Calculations on Y$_{4}$Ta$_{2}$O$_{11}$ (P$\bar{1}$) with SevenNet-0 (machine-learned potential) yield an incompressibility of 165 GPa.
Calculations on LaAlSe$_{2}$ (Cm) (at 6 GPa) with HSE06 yield a median optical transition energy E$_{med}$ of 3.752 eV.
With LDA, we obtain for MnP-type tungsten phosphide a calculated band gap of 0.0 eV. Experiment gives it a band gap of 0 eV (B31, a metal, no gap).
Calculations on TaCo5Zn4 (P4/mmm) with r²SCAN (remark: doubtful: the cell is unstable against strain in DFT) yield a second-order elastic constant C$_{11}$ of 13.11 GPa, a second-order elastic constant C$_{12}$ of 170.6 GPa, a second-order elastic constant C$_{13}$ of 124.0 GPa, a second-order elastic constant C$_{33}$ of 192.5 GPa and a second-order elastic constant C$_{44}$ of 89.71 GPa.
With PBEsol, we obtain for BaCu$_{4}$P$_{2}$ (R$\bar{3}$m) (-3% biaxial strain in the (0001) plane) a calculated band gap of 0.0 eV.
Calculations on RbAuSe (Cmcm) (+2% biaxial strain in the (001) plane) with PBEsol (remark: without LO-TO splitting) yield a highest optical phonon frequency at Γ of 236 1/cm.
With PET-OMat-S (machine-learned potential), we obtain for Na$_{2}$AuBi$_{3}$ZrS$_{8}$ (C2/m) a formation energy per atom of -0.7 eV/atom.
With HSE06, we obtain for AgCuIn$_{2}$S$_{4}$ (I$\bar{4}$2m) (+3.38% shear strain between [001] and [110]) a mean nearest-neighbour (NN) spacing of 2.398 Å, a shortest In nearest-neighbour distance of 2.479 Å and a maximum first-shell bond length around indium of 2.489 Å.
With PET-OMAD-S (machine-learned potential), we obtain for hexagonal beryllium nitride (+3% biaxial strain in the (0001) plane, other dimensions held) an E$_{strain}$ of 21.65 meV atom⁻¹ and a mean in-plane stress σ$_{∥}$ (positive = tensile) of 15.76 GPa.
With MS-B86bl, we obtain for corundum-type indium sulfide (-1% uniaxial strain along [11-20]) a calculated min. direct gap of 1.119 eV. Experiment gives unstrained In2S3 (β, I41/amd) a smallest direct gap of 2.03 eV (300 K, optical).
With PBEsol, we obtain for CaIrFeGe$_{2}$ (I$\bar{4}$m2) a N(E) within ~0.2 eV of E$_{F}$ of 0.708 states/eV per atom, a spin polarization near E$_{F}$ of -52.84 %, a largest atomic spin magnetic moment of 0.889 Bohr magnetons, a magnetocrystalline anisotropy K per atom (K > 0 for an easy axis) of -0.178 meV atom⁻¹, a magnetocrystalline anisotropy energy per unit volume (positive values favor an easy axis) of -1.681 MJ/m³ and an orbital magnetic moment of the most magnetic element of -0.002 Bohr magnetons.
Calculations on BaAlInPo$_{4}$ (P422) with LDA yield an effective mass of electrons of 0.12 m0.
With HSE06, we obtain for Pb$_{2}$AlBiO$_{6}$ (Fm$\bar{3}$m) a density of 9.772 g/cm^3, a mean nearest-neighbour (NN) spacing of 2.115 Å, an a-axis length of 7.975 Å and a mean bond length between the Pb site and its 12 nearest neighbours of 2.821 Å.
With HSE06, we obtain for SrPtH$_{4}$ (Immm) (+1.12% shear strain between [001] and [100]) a calculated min. direct gap of 2.944 eV, a direction-averaged hole mass m$_{h}$ (harmonic mean) of 0.576 m0, an E$_{strain}$ of 0.058 meV atom⁻¹ and a shearing stress of 0.133 GPa.
Calculations on CoSnAl2 (Cmcm) with r²SCAN yield a density of 6.058 g/cm^3, a mean nearest-neighbour (NN) spacing of 2.514 Å, an a-axis length of 3.734 Å, a b of 8.883 Å, a c lattice constant of 7.656 Å and a mean bond length between the Sn site and its 13 nearest neighbours of 2.952 Å.
Calculations on ordered Zr$_{0.5}$Ti$_{0.5}$N (Cm) with LDA (remark: doubtful: it includes the strain energy of another functional's geometry) yield a formation energy per atom of -2.4 eV/atom.